Al2GeN4Zn (I-42m, #121)
functional: Boltzmann equation in r2SCAN
proportion of κL due to wave-like phonon tunnelling at 300 K (Boltzmann equation, r2SCAN): 0.23 %
r2SCAN Boltzmann-transport lattice thermal conductivity anisotropy (highest/lowest direction) at 300 K: 1.11
worst-direction phonon thermal conductivity kph at 300 K (Boltzmann transport, r2SCAN): 73.56 W/mK
mean ratio of phonon line width to phonon frequency at 300 K (DFT-BTE, r2SCAN): 0.43 %
BTE-calculated mean phonon thermal conductivity κph at 300 K using the r²SCAN functional: 79.04 W/mK

Cd2CuGaTe4 (I-42m, #121)
functional: Boltzmann equation in r2SCAN
proportion of κL due to wave-like phonon tunnelling at 300 K (Boltzmann equation, r2SCAN): 2.00 %
r2SCAN Boltzmann-transport lattice thermal conductivity anisotropy (highest/lowest direction) at 300 K: 1.10
worst-direction phonon thermal conductivity kph at 300 K (Boltzmann transport, r2SCAN): 4.11 W/mK
mean ratio of phonon line width to phonon frequency at 300 K (DFT-BTE, r2SCAN): 1.70 %
κl,avg at T = 300 K (r²SCAN): 4.4 W/mK

ordered Cd0.5Zn0.5Se0.5S0.5 (R3m, #160)
functional: Boltzmann equation in r2SCAN+rVV10
proportion of κL due to wave-like phonon tunnelling at 300 K (Boltzmann equation, r2SCAN): 1.59 %
r2SCAN Boltzmann-transport lattice thermal conductivity anisotropy (highest/lowest direction) at 300 K: 1.08
worst-direction phonon thermal conductivity kph at 300 K (Boltzmann transport, r2SCAN): 5.03 W/mK
mean ratio of phonon line width to phonon frequency at 300 K (DFT-BTE, r2SCAN): 3.09 %
BTE-calculated mean phonon thermal conductivity κph at 300 K using the r²SCAN functional: 5.17 W/mK

wurtzite-derived GeMgN2
functional: Boltzmann equation in r2SCAN
proportion of κL due to wave-like phonon tunnelling at 300 K (Boltzmann equation, r2SCAN): 0.40 %
r2SCAN Boltzmann-transport lattice thermal conductivity anisotropy (highest/lowest direction) at 300 K: 1.08
r2SCAN phonon thermal conductivity κph in the direction of poorest heat conduction at 300 K: 62.6 W/mK
mean ratio of phonon line width to phonon frequency at 300 K (DFT-BTE, r2SCAN): 0.41 %
BTE-calculated mean phonon thermal conductivity κph at 300 K using the r²SCAN functional: 65.48 W/mK

ordered Mg0.75Zn0.25S (P-43m, #215)
functional: Boltzmann equation in r2SCAN+rVV10
proportion of κL due to wave-like phonon tunnelling at 300 K (Boltzmann equation, r2SCAN): 1.43 %
r2SCAN Boltzmann-transport lattice thermal conductivity anisotropy (highest/lowest direction) at 300 K: 1.00
worst-direction phonon thermal conductivity kph at 300 K (Boltzmann transport, r2SCAN): 17.44 W/mK
mean ratio of phonon line width to phonon frequency at 300 K (DFT-BTE, r2SCAN): 0.81 %
average lattice thermal conductivity at 300 K (r2SCAN+rVV10): 17.44 W/mK

Ba3Zr2O7 (I4/mmm)
functional: Boltzmann equation in r2SCAN
proportion of κL due to wave-like phonon tunnelling at 300 K (Boltzmann equation, r2SCAN): 13.61 %
r2SCAN Boltzmann-transport lattice thermal conductivity anisotropy (highest/lowest direction) at 300 K: 1.87
worst-direction phonon thermal conductivity kph at 300 K (Boltzmann transport, r2SCAN): 2.06 W/mK
mean phonon Γ/ω (r2SCAN, 300 K): 4.5 %
BTE-calculated mean phonon thermal conductivity κph at 300 K using the r²SCAN functional: 3.26 W/mK

LaAgOSe (P4/nmm)
functional: Boltzmann equation in r2SCAN
proportion of κL due to wave-like phonon tunnelling at 300 K (Boltzmann equation, r2SCAN): 8.77 %
r2SCAN Boltzmann-transport lattice thermal conductivity anisotropy (highest/lowest direction) at 300 K: 3.80
worst-direction phonon thermal conductivity kph at 300 K (Boltzmann transport, r2SCAN): 0.61 W/mK
mean ratio of phonon line width to phonon frequency at 300 K (DFT-BTE, r2SCAN): 7.23 %
κl,avg at T = 300 K (r²SCAN): 1.76 W/mK

Al4GeO8 (C2/m, #12)
functional: Boltzmann equation in r2SCAN
proportion of κL due to wave-like phonon tunnelling at 300 K (Boltzmann equation, r2SCAN): 1.81 %
r2SCAN Boltzmann-transport lattice thermal conductivity anisotropy (highest/lowest direction) at 300 K: 2.54
worst-direction phonon thermal conductivity kph at 300 K (Boltzmann transport, r2SCAN): 16.26 W/mK
mean ratio of phonon line width to phonon frequency at 300 K (DFT-BTE, r2SCAN): 0.83 %
BTE-calculated mean phonon thermal conductivity κph at 300 K using the r²SCAN functional: 26.93 W/mK
r2SCAN orientationally averaged lattice thermal conductivity κ_lat for 20 nm grains at 300 K: 9.46 W/mK